- Pt₁₆BiAs (C2/m): r2SCAN bulk modulus B 233 GPa
- Cr₃Ge (Pm3̄n), -4.5% biaxial strain in the (111) plane: r2SCAN calculated electronic band gap 0.00 eV; vs experiment: unstrained Cr3Ge (A15, Pm-3n): band gap 0 eV (a metal, no gap)
- Rb2MgIBr3 (Immm), at 6 GPa: evGW0@PBEsol calculated smallest direct gap 6.594 eV
- HfFePd₆ (P4/mmm), -2.4% biaxial strain in the (001) plane: HSE06 magnetization M 0.56 μ_B/atom
- Sc₃ZrAu₂ (P4/mmm): MACE-MPA-0 (machine-learned potential) elastic stiffness c44 47.46 GPa, polycrystalline Poisson's ratio ν (Hill average) 0.302, speed of sound (longitudinal, polycrystalline) 3.874 km s⁻¹, transverse wave speed c_T in a polycrystalline solid 2.065 km s⁻¹, Debye temperature (elastic) 249.2 K
- Rb2SrZn2S4 (C2/m): PET-MAD-S 1.6 (machine-learned potential) lowest optical phonon frequency at Γ (imaginary shown as negative) 51.69 1/cm
- Y₂Hf₃ScRh₆ (I4mm): PET-OMat-S (machine-learned potential) modulus of rigidity (Hill average) 45.81 GPa, E_Hill 123.6 GPa, elastic stiffness c11 203.1 GPa, elastic stiffness c12 104.2 GPa, elastic stiffness c13 104.5 GPa, elastic stiffness c33 199.1 GPa
- NbW₃SSe₇ (P3m1): r2SCAN+D3(BJ) density of states N(E) averaged over approximately E_F ± 0.4 eV 0.220 states/eV per atom
- InAl₂As₃ (Imm2), +1% uniaxial strain along [001]: PBEsol (remark: doubtful) ε(0) 13.3
- SiGe4C3 (I-42m): PBEsol V/N 14.0 Å3/atom
- Rb₂NaBi (P6₃/mmc): BEEF-vdW (remark: doubtful: the result may have an error that comes from the set-up or the analysis; without LO-TO splitting) highest phonon wavenumber at q = 0 (without LO–TO splitting) 162 1/cm
- SrLi2Se2 (C2/c): r2SCAN (remark: doubtful) average electron effective mass 0.55 m_0